Computed values

When a neutral Ir-on-Pt antisite in Ir7Pt [Fm-3m] (32-atom cell, Ir-rich) is calculated with PBEsol, the formation energy E_f is -0.2 eV.
When a neutral Pt-on-S antisite (site 1 of 4) in a sheet of SnPt3S8 (36-atom cell, from the pure elements) is calculated with PBEsol, the formation energy E_f is 2.4 eV.
We ran r2SCAN+D3(BJ)-ATM on a neutral magnesium vacancy defect (next to 3 S and 1 Se) in rhombohedral Mg₃Zn₄S₂Se₅ [R3m] (42-atom supercell, referenced to the pure elements) and found that its formation energy E_f is 6.4 eV.
When a neutral In-on-Al antisite (next to 4 P) in In5Al2P4Sb3 [Cm] (42-atom cell, from the pure elements) is calculated with PET-MAD-S 1.6 (machine-learned potential), the formation energy E_f is 0.2 eV.
We ran r2SCAN+rVV10 on the neutral thallium self-interstitial in rhombohedral CsTlBr₂ [R-3m] (28-atom supercell, referenced to the pure elements) (remark: doubtful: it includes the strain energy of another functional's geometry) and found that its formation energy E_f is 1.4 eV.
When the neutral selenium self-interstitial in monoclinic Cd₄HgS₂Se₃ [Cm] (30-atom supercell, referenced to the pure elements) is calculated with r²SCAN, the formation energy E_f is 1.5 eV.
We ran PBEsol on neutral arsenic on the indium site (site 2 of 3) in trigonal In₃AlN₃As [P3m1] (32-atom supercell, referenced to the pure elements) and found that its formation energy E_f is 2.2 eV.
We ran r2SCAN+rVV10+SOC on neutral gallium on the indium site in tetragonal InGa₃N₄ [I-42m] (32-atom supercell, referenced to the pure elements) (remark: doubtful: it includes the strain energy of another functional's geometry) and found that its formation energy E_f is -1.0 eV.
When a neutral magnesium vacancy defect in cubic MgHfCuZn [F-43m] (32-atom supercell, referenced to the pure elements) is calculated with HSE06 (remark: doubtful: it includes the strain energy of another functional's geometry), the formation energy E_f is 2.3 eV.
We ran PET-OMat-S (machine-learned potential) on a neutral Si vacancy in La2Cu3Si [P63/mmc] (36-atom cell, from the pure elements) and found that its formation energy E_f is 2.2 eV.
We ran HSE06 on a neutral carbon vacancy defect (site 4 of 4) in monoclinic WMo₃C₂ [P2] (24-atom supercell, referenced to the pure elements) (remark: doubtful: it includes the strain energy of another functional's geometry) and found that its formation energy E_f is 1.2 eV.
When a neutral Cu-on-Al antisite in CuInAl4O8 [F-43m] (56-atom cell, from the pure elements) is calculated with PBEsol, the formation energy E_f is 5.2 eV.